Simulation summary

PBEsol predicts that Li substituting for Al in AlN [Fm-3m] (1 in 27) has a substitution energy of 3.91 eV.